Calculated properties

At the PBEsol level, K2LiScCl6 (I4/m) (remark: doubtful) shows an electron band mass of 2.85 m0. According to PBEsol+D3, Mg<sub>2</sub>CdSe<sub>2</sub>Te (Cmc2<sub>1</sub>, orthorhombic) has an electron band mass of 0.15 m0. At the PBEsol level, InAl2PSb2 (Imm2) (remark: doubtful) shows an electron band mass of 0.09 m0. According to r2SCAN, Rb8SiGeO8 (P1) has an electron band mass of 0.42 m0. According to rVV10, a 2D sheet of HfSn<sub>2</sub>S<sub>4</sub>Se<sub>2</sub> (C2/m, monoclinic) (layer number N = 1) has an electron band mass of 0.60 m0. According to WC, Be<sub>3</sub>ZnTe<sub>2</sub>S<sub>2</sub> (Cmm2, orthorhombic) has an electron band mass of 0.31 m0. According to vdW-DF3-opt1, Cd<sub>4</sub>Hg<sub>2</sub>MgZnTe<sub>8</sub> (P1, triclinic) has an electron band mass of 0.04 m0. At the rVV10 level, Sn<sub>3</sub>ZnO<sub>4</sub> (Amm2, orthorhombic) shows an electron band mass of 0.64 m0. According to r2SCAN+D3(BJ), LaLu<sub>3</sub>O<sub>4</sub>Bi<sub>4</sub>S<sub>8</sub> (I4mm, tetragonal) has an electron band mass of 0.21 m0. According to rVV10, a 2D sheet of ZrS<sub>2</sub> (R-3m, rhombohedral) (layer number N = 1) has an electron band mass of 0.52 m0. At the r2SCAN level, Ag2CuPS4 (I-4) shows an electron band mass of 0.23 m0. At the GAM level, BaSrAl<sub>4</sub>O<sub>8</sub> (P1, triclinic) shows an electron band mass of 0.43 m0. At the r2SCAN level, La<sub>2</sub>YIn<sub>3</sub>Te<sub>6</sub> (C2/m, monoclinic) (remark: doubtful) shows an electron band mass of 0.65 m0. According to SCAN+rVV10, Cd<sub>2</sub>AlIn<sub>3</sub>O<sub>8</sub> (R-3m, rhombohedral) has an electron band mass of 0.22 m0. At the HSE06+D3 level, a 2D sheet of MgSnSi<sub>2</sub>O<sub>6</sub> (R3, rhombohedral) (3-layer-thick film) shows an electron band mass of 1.04 m0. At the rVV10 level, B<sub>4</sub>Te<sub>3</sub>SeS<sub>4</sub> (P1, triclinic) shows an electron band mass of 0.23 m0. At the r2SCAN+rVV10 level, Al<sub>3</sub>As<sub>2</sub>Sb (Pmn2<sub>1</sub>, orthorhombic) shows an electron band mass of 0.33 m0. At the r2SCAN level, RbKCa<sub>2</sub>Sb<sub>2</sub> (P4mm, tetragonal) shows an electron band mass of 0.69 m0. According to PBEsol, SnGe2Se2Te (Cmc21) has an electron band mass of 0.20 m0. At the WC level, YTlSeTe (P-6m2, hexagonal) (remark: doubtful) shows an electron band mass of 0.40 m0. At the PBEsol level, Ca<sub>2</sub>Zn<sub>2</sub>SO<sub>3</sub> (Pmm2, orthorhombic) shows an electron band mass of 0.30 m0. At the r2SCAN level, LaYCu<sub>2</sub>S<sub>2</sub>Te<sub>2</sub> (Pc, monoclinic) shows an electron band mass of 0.42 m0. At the LDA level, CsRbIn<sub>2</sub>O<sub>2</sub> (Cm, monoclinic) shows an electron band mass of 0.38 m0. According to r2SCAN, YAgS<sub>2</sub> (P-42<sub>1</sub>m, tetragonal) has an electron band mass of 0.48 m0.